Calculated properties

Compound & Symmetry & System & Method & Remark & Substitution energy E_sub [eV] \\
\hline
kusachiite (Bi2CuO4) & - & chlorine-on-oxygen substitution (ClO), 1 out of 16 & DFT (PBEsol) & not the ground state & 1.56 \\
barium gallium silicide Ba2Ga3Si & Fmmm & aluminum-on-silicon substitution (AlSi), 1 out of 4 & r2SCAN+SOC & doubtful: it includes the strain energy of another functional's geometry & 0.50 \\
V-Co compound VCo3 & Pm-3m & gold-on-vanadium substitution (Au(V)), 1 out of 8 & r2SCAN meta-GGA & - & 3.29 \\
orthorhombic antiperovskite Sr3SiO & - & germanium-on-silicon substitution (GeSi), 1 out of 8 & r2SCAN meta-GGA & - & -0.55 \\
W-Mo-Al compound WMoAl10 & P312 & tin-on-aluminum substitution (SnAl) (site 1 of 5), 1 out of 30 & r2SCAN meta-GGA & - & 1.54 \\
sodium chloride NaCl & Immm & selenium-on-chlorine substitution (SeCl), +0.75% biaxial strain in the (110) plane, 1/16 doping & revTPSS & doubtful: it includes the strain energy of another functional's geometry & 3.28 \\
4H-Ag & P63/mmc & zinc substitutional (ZnAg) (site 2 of 2), 1 out of 36 & DFT (PBEsol) & doubtful & -0.29 \\
barium iridium oxide Ba2IrO4 & I4/mmm & calcium-on-barium substitution (CaBa), 1 out of 10 & r2SCAN+SOC & doubtful: it includes the strain energy of another functional's geometry & 0.24 \\